{"formula": "Sc6As2PSe3", "sg": "C2/m", "xc": "hybrid DFT (HSE06)", "remark": "without LO-TO splitting", "highest phonon wavenumber at q = 0 (without LO–TO splitting) [cm^-1]": 318}
{"formula": "Sc3Pt2Al", "sg": "#71", "case": "under biaxial strain of -1% in the (001) plane", "xc": "r2SCAN+SOC", "cell volume per atom [Å3/atom]": 18.7}
{"formula": "Zr3NiIn2", "sg": "#164", "xc": "DFT (LDA)", "ΔH_f [eV/atom]": -0.20}
{"formula": "Al8P3As4Sb", "sg": "#6", "xc": "PET-OMat-S+D3(BJ) (machine-learned potential)", "ΔH_f [eV/atom]": -0.40}
{"formula": "Ag4OSe", "sg": "#99", "xc": "hybrid DFT (HSE06)", "crystal density [g/cm^3]": 6.190, "mean nearest-neighbour distance [Å]": 2.214, "lattice parameter a [Å]": 5.883, "lattice parameter c [Å]": 4.081, "average distance from the O site to its 4 nearest neighbors [Å]": 2.156}
{"formula": "Hf4O", "sg": "Pm-3m", "xc": "MACE-MPA-0 (machine-learned potential)", "lowest optical-branch frequency at the BZ center (negative for an imaginary mode) [cm^-1]": 79.95}
{"formula": "SrCaAuSb", "sg": "F-43m", "xc": "hybrid DFT (HSE06)", "lattice parameter a [Å]": 7.716, "crystal density [g/cm^3]": 6.456, "mean nearest-neighbour distance [Å]": 3.341, "minimum first-shell distance around Sb [Å]": 3.341, "largest Sb–ligand distance in the first coordination shell [Å]": 3.341}
{"formula": "TiCoSi", "sg": "#129", "case": "at 5 GPa", "xc": "DFT (r2SCAN)", "lattice parameter a [Å]": 3.570, "lattice parameter c [Å]": 6.024, "crystal density [g/cm^3]": 5.836, "mean nearest-neighbour distance [Å]": 2.379, "minimum first-shell distance around Si [Å]": 2.275, "largest Si–ligand distance in the first coordination shell [Å]": 2.275}
{"formula": "Al4CN2O", "sg": "#121", "case": "at 6 GPa", "xc": "DFT-PBEsol", "cell volume per atom [Å3/atom]": 10.5}
{"formula": "Rb2CrCl4", "sg": "I4/mmm", "lab value": "ordered moment 3.8 μB (K2NiF4 type, for Cr, 4.3 K, neutron scattering)", "xc": "hybrid DFT (HSE06)", "maximum site-projected spin moment [Bohr magnetons]": 3.631}
{"formula": "Au2CdSiSeTe3", "sg": "#8", "xc": "DFT-PBEsol", "cell volume per atom [Å3/atom]": 28.6}
{"formula": "SrCdO2", "sg": "#62", "xc": "DFT (LDA)", "cell volume per atom [Å3/atom]": 14.3}